Calculated properties

[PET-OMat-S (machine-learned potential)] TiNbAl6 (No. 12): formation energy from the elements = -0.41 eV per atom
[r2SCAN] C15 TiCo2, In atom occupying a Ti lattice site, 1 in 8: lattice constant a = 6.605 Å, mean dopant-site bond length (CN = 16) = 2.806 Å, ΔV_atom/V_atom = 1.206 %
[r2SCAN] PdAu3Cu2In3 (No. 189), neutral antisite Au on the In sublattice, 27-atom cell: average displacement of first-nearest-neighbor atoms away from the defect site = -0.016 Å, largest displacement of a host atom = 0.128 Å
[MN15] La4MnOSe6 (No. 186), Sr atom occupying a La lattice site (site 1 of 2), 1 in 8 (remark: doubtful): calculated electronic gap between occupied and empty levels = 0.000 eV
[HSE06] In3GaAl3P7 (No. 44), neutral Li interstitial, 28-atom cell: calculated widest gap in the density of states around EF = 2.020 eV, calculated electronic gap between occupied and empty levels = 0.000 eV
[WC] InGaZnO4 (No. 160), Rh atom occupying a Ga lattice site, 1 in 4: net spin magnetisation per cell = 2 μ_B, maximum atom-resolved spin moment = 1.239 μ_B
[r2SCAN] PdPtGe (No. 157), Ga atom occupying a Ge lattice site (next to 6 Pd and 3 Pt), 1 in 9: substitution energy = -0.35 eV
[r2SCAN] Ta2Ti3C5 (Immm), (010) surface, 4.4 Å film: surface energy γ = 1.97 J m⁻²
[HISS] Rb2TlTb3S6 (No. 12): calculated band gap = 3.33 eV
[vdW-DF-cx] ordered SrAu2In0.5Ga1.5 (No. 115), neutral missing Au atom (site 3 of 3), 30-atom cell: density of states N(E) averaged over approximately EF ± 0.4 eV = 0.458 states/eV per atom
[HSE06] Cr5B2Ge (No. 140), neutral missing Cr atom (3-fold site), 32-atom cell: density of states N(E) averaged over approximately EF ± 0.4 eV = 0.541 states/eV per atom
[PET-OMat-S (machine-learned potential)] CuGaBr4 (No. 5): atomic volume = 32.6 Å3/atom
[r2SCAN+SOC] NiAs-type ScTe, (11-20) slab, 18.2 Å film (remark: doubtful: it includes the strain energy of another functional's geometry): surface energy γ = 0.75 J m⁻²
[LDA] MgV4O10 (No. 38): density of states N(E) averaged over approximately EF ± 0.4 eV = 0.260 states/eV per atom, near-EF spin polarization = 69.09 %, maximum atom-resolved spin moment = 0.730 μ_B
[PBEsol] Zr2Co2Au (No. 127): atomic volume = 15.6 Å3/atom
[HSE06] Ta7V6 (No. 166), (10-11) slab, 4.3 Å film: density of states N(E) averaged over approximately EF ± 0.2 eV = 1.031 states/eV per atom
[HSE06] Al2O3 (No. 15), (010) slab, 11.5 Å film: ⟨dNN⟩ = 1.766 Å, distance between the top and bottom atomic planes of the slab = 10.17 Å, smallest interatomic separation = 1.700 Å
[HISS] Cu2Si (No. 189), (10-10) slab, 9.9 Å film: calculated band gap = 0.00 eV
[r2SCAN] Ag2TeO3 (P21/c), (001) surface, 3.6 Å film: IP = 4.67 eV
[r2SCAN] Ca3ZnO4 (Cmmm), neutral Zn vacancy, 32-atom cell: average displacement of first-nearest-neighbor atoms away from the defect site = 0.240 Å, largest displacement of a host atom = 0.293 Å
[PBEsol] LiSrBO3 (No. 14), Ge atom occupying a B lattice site, 1 in 4: substitution energy = 4.55 eV
[LDA] K8Na4P2BiSb (No. 44) (remark: doubtful: it includes the strain energy of another functional's geometry): mixing enthalpy with respect to P-6m2 K4Na2PSb and P-6m2 K4Na2PBi = 0.176 meV atom⁻¹
[HSE06] Fe6Ge2P (No. 189), (10-10) slab, 21.8 Å film: calculated band gap = 0.00 eV
[r2SCAN] Sr2ScPd7P3 (No. 119), neutral missing P atom (4-fold site), 26-atom cell, from the pure elements: energy of formation = 3.03 eV
[PBEsol+DMFT] PdTl2 (No. 140): calculated band gap = 0.00 eV; vs measured: band gap = 0 eV (C16, a metal, no gap)
[PBEsol] Ba6Zn6Ge3SnSi2 (No. 189): atomic volume = 27.2 Å3/atom
[r2SCAN] ordered Cd0.75Zn0.25Se (No. 215), Li atom occupying a Zn lattice site, 1 in 4: substitution energy = 0.20 eV
[r2SCAN] ordered KInAs0.5P0.5 (No. 2): formation energy from the elements = -0.56 eV per atom
[rev-vdW-DF2] BaMgS2 (No. 62), (001) slab, 20.7 Å film: calculated lowest direct bandgap = 2.294 eV
[PBEsol] Pt4PdZn5 (No. 123) (remark: without LO-TO splitting): highest phonon wavenumber at q = 0 (without LO–TO splitting) = 220 cm⁻¹
[r2SCAN] ordered Cs0.5Rb1.5ZnSn (No. 6), Al atom occupying a Zn lattice site, 1 in 8: substitution energy = 0.49 eV
[PBEsol] Sr3HfV2O9 (No. 164), Bi atom occupying a vanadium lattice site, 1 in 4: substitution energy = 5.37 eV